Relaxed structures from a DFT study of the reaction SiHCl3(g) → SiCl3* + H* (dissociative adsorption) at the two atoms of one dimer (bare Si and bare Si) on otherwise H-covered 3C-SiC(001)-2×1

They can include metastable forms and reference structures, such as a clean host or a free molecule. Learned potentials proposed many of the starting structures, and made any amorphous part.

A slab (C48Cl3H31Si65), relaxed in r2SCAN+rVV10 with the first 48 atoms held:
147
Lattice="12.311 0 0 0 12.311 0 0 0 25" pbc="T T F"
H 1.539 1.739 6
H 4.617 1.739 6
H 7.694 1.739 6
H 10.772 1.739 6
H 1.539 4.416 6
H 4.617 4.416 6
H 7.694 4.416 6
H 10.772 4.416 6
H 1.539 7.895 6
H 4.617 7.895 6
H 7.694 7.895 6
H 10.772 7.895 6
H 1.539 10.572 6
H 4.617 10.572 6
H 7.694 10.572 6
H 10.772 10.572 6
Si 1.539 1.21 7.393
Si 4.617 1.21 7.393
Si 7.694 1.21 7.393
Si 10.772 1.21 7.393
Si 1.539 4.946 7.393
Si 4.617 4.946 7.393
Si 7.694 4.946 7.393
Si 10.772 4.946 7.393
Si 1.539 7.365 7.393
Si 4.617 7.365 7.393
Si 7.694 7.365 7.393
Si 10.772 7.365 7.393
Si 1.539 11.101 7.393
Si 4.617 11.101 7.393
Si 7.694 11.101 7.393
Si 10.772 11.101 7.393
C 0 1.539 8.399
C 3.078 1.539 8.399
C 6.156 1.539 8.399
C 9.233 1.539 8.399
C 0 4.617 8.399
C 3.078 4.617 8.399
C 6.156 4.617 8.399
C 9.233 4.617 8.399
C 0 7.694 8.399
C 3.078 7.694 8.399
C 6.156 7.694 8.399
C 9.233 7.694 8.399
C 0 10.772 8.399
C 3.078 10.772 8.399
C 6.156 10.772 8.399
C 9.233 10.772 8.399
Si 3.09 0 9.527
Si 6.144 0 9.526
Si 9.246 0 9.527
Si 12.299 0 9.526
Si 3.087 3.078 9.456
Si 6.143 3.077 9.455
Si 9.245 3.078 9.458
Si 12.298 3.078 9.457
Si 3.089 6.156 9.525
Si 6.147 6.156 9.526
Si 9.252 6.156 9.527
Si 12.298 6.156 9.528
Si 3.087 9.233 9.456
Si 6.143 9.234 9.455
Si 9.245 9.233 9.458
Si 12.298 9.233 9.457
C 1.537 3.078 10.535
C 7.687 3.076 10.533
C 1.537 9.233 10.535
C 7.687 9.235 10.533
C 1.539 0 10.575
C 4.618 0 10.628
C 7.694 0 10.574
C 10.774 0 10.627
C 4.617 3.077 10.585
C 10.773 3.079 10.589
C 1.539 6.155 10.576
C 4.619 6.155 10.626
C 7.699 6.155 10.574
C 10.776 6.155 10.631
C 4.617 9.234 10.585
C 10.773 9.232 10.589
Si 1.538 1.552 11.623
Si 7.697 1.551 11.622
Si 1.535 4.604 11.624
Si 7.738 4.605 11.623
Si 1.535 7.707 11.624
Si 7.738 7.706 11.623
Si 1.538 10.759 11.623
Si 7.697 10.76 11.622
Si 4.618 1.551 11.718
Si 10.773 1.551 11.717
Si 4.609 4.603 11.709
Si 10.77 4.606 11.728
Si 4.609 7.708 11.709
Si 10.771 7.705 11.728
Si 4.618 10.76 11.718
Si 10.773 10.76 11.717
C 0.021 1.546 12.761
C 3.059 1.545 12.757
C 6.178 1.546 12.759
C 9.214 1.542 12.757
C 0.025 4.614 12.77
C 3.06 4.607 12.753
C 6.161 4.604 12.769
C 9.216 4.603 12.759
C 0.025 7.697 12.77
C 3.06 7.704 12.753
C 6.161 7.707 12.769
C 9.216 7.708 12.759
C 0.021 10.765 12.761
C 3.059 10.767 12.757
C 6.178 10.765 12.759
C 9.214 10.769 12.757
Si 6.743 6.155 13.561
Si 0.348 0 13.79
Si 2.73 0 13.788
Si 6.507 0 13.79
Si 8.888 0 13.787
Si 0.349 3.078 13.809
Si 2.731 3.076 13.802
Si 6.526 3.067 13.81
Si 8.907 3.081 13.802
Si 0.351 6.155 13.81
Si 2.744 6.155 13.776
Si 0.349 9.233 13.809
Si 2.731 9.235 13.802
Si 6.526 9.243 13.81
Si 8.907 9.23 13.802
Si 9.079 6.155 13.994
H 3.441 0 15.092
H 5.794 0 15.094
H 9.596 0 15.093
H 11.953 0 15.096
H 3.459 3.077 15.096
H 5.796 3.071 15.102
H 9.607 3.077 15.111
H 11.951 3.074 15.113
H 3.516 6.155 15.051
H 11.997 6.155 15.135
H 3.46 9.234 15.096
H 5.796 9.24 15.103
H 9.607 9.234 15.111
H 11.951 9.237 15.113
H 5.872 6.162 15.497
Si 5.748 6.163 16.998
Cl 4.748 4.5 17.562
Cl 4.725 7.812 17.56
Cl 7.615 6.176 17.748

A slab (C48Cl3H31Si65), relaxed in r2SCAN+rVV10 with the first 48 atoms held:
147
Lattice="12.311 0 0 0 12.311 0 0 0 25" pbc="T T F"
H 1.539 1.739 6
H 4.617 1.739 6
H 7.694 1.739 6
H 10.772 1.739 6
H 1.539 4.416 6
H 4.617 4.416 6
H 7.694 4.416 6
H 10.772 4.416 6
H 1.539 7.895 6
H 4.617 7.895 6
H 7.694 7.895 6
H 10.772 7.895 6
H 1.539 10.572 6
H 4.617 10.572 6
H 7.694 10.572 6
H 10.772 10.572 6
Si 1.539 1.21 7.393
Si 4.617 1.21 7.393
Si 7.694 1.21 7.393
Si 10.772 1.21 7.393
Si 1.539 4.946 7.393
Si 4.617 4.946 7.393
Si 7.694 4.946 7.393
Si 10.772 4.946 7.393
Si 1.539 7.365 7.393
Si 4.617 7.365 7.393
Si 7.694 7.365 7.393
Si 10.772 7.365 7.393
Si 1.539 11.101 7.393
Si 4.617 11.101 7.393
Si 7.694 11.101 7.393
Si 10.772 11.101 7.393
C 0 1.539 8.399
C 3.078 1.539 8.399
C 6.156 1.539 8.399
C 9.233 1.539 8.399
C 0 4.617 8.399
C 3.078 4.617 8.399
C 6.156 4.617 8.399
C 9.233 4.617 8.399
C 0 7.694 8.399
C 3.078 7.694 8.399
C 6.156 7.694 8.399
C 9.233 7.694 8.399
C 0 10.772 8.399
C 3.078 10.772 8.399
C 6.156 10.772 8.399
C 9.233 10.772 8.399
Si 3.089 0 9.526
Si 6.142 0 9.526
Si 9.244 0 9.526
Si 12.298 0 9.527
Si 3.09 3.077 9.456
Si 6.144 3.078 9.457
Si 9.246 3.077 9.455
Si 12.301 3.078 9.457
Si 3.091 6.156 9.527
Si 6.139 6.156 9.527
Si 9.242 6.156 9.527
Si 12.299 6.156 9.526
Si 3.091 9.234 9.456
Si 6.145 9.233 9.458
Si 9.246 9.233 9.456
Si 12.301 9.233 9.457
C 1.54 3.078 10.534
C 7.702 3.077 10.533
C 1.54 9.234 10.534
C 7.702 9.233 10.534
C 1.538 0 10.576
C 4.614 0 10.625
C 7.694 0 10.573
C 10.77 0 10.63
C 4.615 3.076 10.584
C 10.772 3.078 10.587
C 1.539 6.156 10.575
C 4.614 6.156 10.628
C 7.692 6.156 10.577
C 10.769 6.156 10.63
C 4.615 9.235 10.585
C 10.772 9.233 10.588
Si 1.539 1.552 11.623
Si 7.692 1.551 11.62
Si 1.544 4.604 11.623
Si 7.656 4.605 11.626
Si 1.544 7.708 11.622
Si 7.656 7.706 11.628
Si 1.539 10.759 11.624
Si 7.692 10.76 11.621
Si 4.615 1.551 11.714
Si 10.771 1.552 11.719
Si 4.62 4.603 11.72
Si 10.779 4.604 11.715
Si 4.62 7.709 11.721
Si 10.779 7.707 11.716
Si 4.616 10.76 11.714
Si 10.77 10.759 11.72
C 0.019 1.546 12.76
C 3.057 1.546 12.76
C 6.174 1.541 12.755
C 9.209 1.546 12.76
C 0.022 4.609 12.756
C 3.058 4.611 12.763
C 6.169 4.602 12.751
C 9.224 4.603 12.776
C 0.023 7.704 12.754
C 3.058 7.7 12.763
C 6.169 7.71 12.753
C 9.226 7.707 12.781
C 0.019 10.766 12.76
C 3.058 10.765 12.761
C 6.174 10.771 12.753
C 9.21 10.764 12.761
Si 8.665 6.155 13.598
Si 0.348 0 13.789
Si 2.73 0 13.789
Si 6.499 -0.001 13.784
Si 8.88 -0.001 13.789
Si 0.349 3.078 13.803
Si 2.73 3.078 13.806
Si 6.478 3.082 13.794
Si 8.863 3.064 13.812
Si 0.358 6.157 13.771
Si 2.741 6.156 13.797
Si 0.349 9.233 13.804
Si 2.73 9.233 13.807
Si 6.477 9.232 13.797
Si 8.86 9.246 13.818
Si 6.331 6.155 13.961
H 3.436 0.001 15.096
H 5.79 -0.001 15.09
H 9.592 0.002 15.094
H 11.949 0 15.095
H 3.439 3.074 15.111
H 5.77 3.077 15.101
H 9.586 3.054 15.11
H 11.936 3.084 15.102
H 3.412 6.156 15.121
H 11.958 6.161 15.075
H 3.437 9.235 15.113
H 5.758 9.248 15.095
H 11.934 9.225 15.101
H 9.587 9.257 15.114
Cl 9.578 6.11 15.957
H 7.031 4.787 16.596
Si 7.876 5.824 17.18
Cl 6.99 7.605 17.481
Cl 8.695 5.184 18.926

A slab (C48Cl3H31Si65), relaxed in r2SCAN+rVV10 with the first 48 atoms held:
147
Lattice="12.311 0 0 0 12.311 0 0 0 25" pbc="T T F"
H 1.539 1.739 6
H 4.617 1.739 6
H 7.694 1.739 6
H 10.772 1.739 6
H 1.539 4.416 6
H 4.617 4.416 6
H 7.694 4.416 6
H 10.772 4.416 6
H 1.539 7.895 6
H 4.617 7.895 6
H 7.694 7.895 6
H 10.772 7.895 6
H 1.539 10.572 6
H 4.617 10.572 6
H 7.694 10.572 6
H 10.772 10.572 6
Si 1.539 1.21 7.393
Si 4.617 1.21 7.393
Si 7.694 1.21 7.393
Si 10.772 1.21 7.393
Si 1.539 4.946 7.393
Si 4.617 4.946 7.393
Si 7.694 4.946 7.393
Si 10.772 4.946 7.393
Si 1.539 7.365 7.393
Si 4.617 7.365 7.393
Si 7.694 7.365 7.393
Si 10.772 7.365 7.393
Si 1.539 11.101 7.393
Si 4.617 11.101 7.393
Si 7.694 11.101 7.393
Si 10.772 11.101 7.393
C 0 1.539 8.399
C 3.078 1.539 8.399
C 6.156 1.539 8.399
C 9.233 1.539 8.399
C 0 4.617 8.399
C 3.078 4.617 8.399
C 6.156 4.617 8.399
C 9.233 4.617 8.399
C 0 7.694 8.399
C 3.078 7.694 8.399
C 6.156 7.694 8.399
C 9.233 7.694 8.399
C 0 10.772 8.399
C 3.078 10.772 8.399
C 6.156 10.772 8.399
C 9.233 10.772 8.399
Si 3.089 0 9.526
Si 6.142 0 9.526
Si 9.245 0 9.526
Si 12.298 0 9.527
Si 3.091 3.077 9.456
Si 6.144 3.078 9.457
Si 9.246 3.077 9.455
Si 12.301 3.078 9.457
Si 3.091 6.156 9.527
Si 6.139 6.156 9.527
Si 9.242 6.156 9.527
Si 12.299 6.156 9.526
Si 3.091 9.234 9.456
Si 6.145 9.233 9.458
Si 9.246 9.233 9.456
Si 12.301 9.233 9.457
C 1.54 3.078 10.534
C 7.702 3.077 10.533
C 1.54 9.234 10.534
C 7.702 9.233 10.534
C 1.538 0 10.576
C 4.614 0 10.626
C 7.694 0 10.573
C 10.77 0 10.63
C 4.615 3.077 10.585
C 10.772 3.078 10.587
C 1.539 6.156 10.575
C 4.614 6.156 10.628
C 7.692 6.156 10.577
C 10.769 6.156 10.63
C 4.615 9.235 10.585
C 10.772 9.233 10.588
Si 1.539 1.552 11.624
Si 7.692 1.551 11.62
Si 1.544 4.604 11.623
Si 7.656 4.605 11.626
Si 1.544 7.708 11.622
Si 7.656 7.706 11.628
Si 1.539 10.759 11.624
Si 7.692 10.759 11.621
Si 4.615 1.551 11.714
Si 10.771 1.552 11.719
Si 4.62 4.603 11.721
Si 10.779 4.604 11.715
Si 4.62 7.709 11.721
Si 10.779 7.707 11.716
Si 4.616 10.76 11.714
Si 10.77 10.759 11.72
C 0.019 1.546 12.76
C 3.057 1.546 12.76
C 6.174 1.541 12.755
C 9.209 1.546 12.76
C 0.022 4.609 12.755
C 3.058 4.611 12.763
C 6.17 4.603 12.752
C 9.225 4.603 12.777
C 0.023 7.704 12.754
C 3.058 7.7 12.763
C 6.17 7.709 12.753
C 9.226 7.707 12.781
C 0.019 10.766 12.76
C 3.058 10.765 12.76
C 6.174 10.77 12.754
C 9.21 10.764 12.761
Si 8.664 6.154 13.597
Si 0.348 0 13.789
Si 2.73 0 13.789
Si 6.499 -0.001 13.785
Si 8.88 -0.001 13.789
Si 0.349 3.078 13.803
Si 2.731 3.079 13.806
Si 6.479 3.082 13.794
Si 8.862 3.065 13.812
Si 0.358 6.157 13.771
Si 2.74 6.156 13.797
Si 0.349 9.233 13.804
Si 2.731 9.232 13.807
Si 6.478 9.231 13.798
Si 8.861 9.246 13.818
Si 6.329 6.156 13.964
H 3.436 0.001 15.096
H 5.791 0 15.091
H 9.592 0.001 15.094
H 11.949 0.001 15.094
H 3.441 3.076 15.11
H 5.774 3.077 15.103
H 9.586 3.054 15.111
H 11.934 3.084 15.101
H 3.41 6.157 15.121
H 11.96 6.162 15.075
H 3.438 9.234 15.112
H 5.761 9.244 15.097
H 11.935 9.224 15.101
H 9.587 9.256 15.113
Cl 9.586 6.126 15.971
H 7.051 4.783 16.604
Si 7.895 5.813 17.2
Cl 7 7.586 17.522
Cl 8.721 5.153 18.936
